Calculated properties

At the r²SCAN+rVV10 level, CuSc2O3(TeO3) [Pbcm] shows an E_form of -2.36 eV/atom. According to r²SCAN+rVV10, SnCF8 [P31m] has an E_form of -2.30 eV/atom. At the r²SCAN+rVV10 level, La₂Th₃ intermetallic [R-3m, rhombohedral] shows an E_form of 0.03 eV/atom. At the DFT-r2SCAN level, the manganese cobalt platinum silicide MnCoPtSi [F-43m, cubic] shows an E_form of -0.51 eV/atom. According to r²SCAN+U, Cu5Co13O24 [C2] has an E_form of -1.13 eV/atom. According to r²SCAN+rVV10, Ni₂·H₂O [Pc, monoclinic] has an E_form of -0.56 eV/atom. According to DFT-r2SCAN, the scandium cobalt gallium germanide Sc₃Co₃GaGe₂ [P-62m, hexagonal] has an E_form of -0.62 eV/atom. According to DFT-r2SCAN, CdGa2Sb2Te [Imm2] has an E_form of -0.30 eV/atom. At the DFT-r2SCAN level, SrLa₃SbSe₄ [P4/nmm, tetragonal] shows an E_form of -2.10 eV/atom. At the DFT-r2SCAN level, Sc6Ir2B [P21/c] shows an E_form of -0.70 eV/atom. At the DFT-r2SCAN level, the zirconium titanium molybdenum nitride ZrTi₂Mo₂N₅ [C2/m, monoclinic] shows an E_form of -1.26 eV/atom. At the r²SCAN+U level, the titanium tantalum oxide TiTaO₄ [I4₁md, tetragonal] shows an E_form of -3.24 eV/atom. According to r²SCAN+U+rVV10, the copper zinc oxide CuZn₉O₁₀ [P1, triclinic] has an E_form of -1.57 eV/atom. At the DFT-r2SCAN level, the lithium palladium hydride LiPdH₃ [Pm-3m, cubic] shows an E_form of -0.30 eV/atom. According to DFT-r2SCAN, the gallium niobium oxide GaNbO₂ [P2₁, monoclinic] has an E_form of -2.01 eV/atom. According to r²SCAN+U+rVV10, CoO2 [Pnnm] has an E_form of -0.89 eV/atom.